Simulation summary

formula; system; functional; remark; result
Hf substituting for Ti at the head-to-tail 90° (101) domain wall in tetragonal PbTiO3; defect at (0.5, 0.5, 0.5) in the nonpolar prototype cell, charge 0, areal density on the wall of 1 per 89 Å²; PBEsol on r2SCAN+rVV10 geometries; "not checked against measurements; a lower bound"; "ΔE_barrier for the DW to pass the defect, overall, easier direction 0.166 eV; overall energy barrier for the domain wall to pass the defect, harder direction 0.167 eV; Eb of the pristine domain wall (same wall area) 0.047 eV"
Fe in place of Ti paired with a vacancy of O at the 180° domain wall on (110) in tetragonal PbTiO3; with a and b clamped to SrTiO3, charge +1, defect at (0.5, 0.5, 0.5) and (0.5, 0.5, 0) of the non-polar parent's cell, one defect per 91 Å² of wall; HSE06 on r2SCAN+rVV10 geometries; "not checked against measurements; the wall slides freely from some places; uncorrected for its images' field, which can attract the wall; may not be converged with the cell's length"; "ΔE_barrier for the DW to pass the defect, overall, easier direction 0.634 eV; overall energy barrier for the domain wall to pass the defect, harder direction 0.991 eV"
Mg in place of Hf at the 180° domain wall on (100) in polar orthorhombic (Pca21) Hf0.5Zr0.5O2; with the tetragonal pattern reversed and the polar layers in register, cations ordered in planes that alternate along c, charge -2, defect at (0, 0, 0) of the non-polar parent's cell, one defect per 51 Å² of wall, wall moving with oxygen crossing the cation plane; PBEsol on r2SCAN+rVV10 geometries; "not checked against measurements; the wall slides freely from some places; uncorrected for its images' field, which can attract the wall"; "ΔE_barrier for the DW to pass the defect, overall, easier direction 0.385 eV; overall energy barrier for the domain wall to pass the defect, harder direction 0.480 eV"
Mg in place of Al paired with a vacancy of N at the 180° domain wall on (11-20) in wurtzite AlN; the armchair inversion boundary, charge +2, defect at (0.333, 0.667, 0) and (-0.333, 0.333, 0) of the non-polar parent's cell, one defect per 107 Å² of wall, wall moving held flat; HSE06 on r2SCAN+rVV10 geometries; "not checked against measurements; uncorrected for its images' field, which can attract the wall"; "ΔE_barrier for the DW to pass the defect, overall, easier direction 2.312 eV; overall energy barrier for the domain wall to pass the defect, harder direction 2.547 eV"